DFT results

Calculations on Pt4Ca3Si2 (space group C2/m, no. 12) with HSE06 hybrid DFT (remark: doubtful: it includes the strain energy of another functional's geometry) yield a ΔEf of -1.0 eV/atom.

With HSE06 hybrid DFT, we obtain for Pt5Se2S2 (space group Pc, no. 7) (remark: doubtful: it includes the strain energy of another functional's geometry) a ΔEf of -0.4 eV/atom.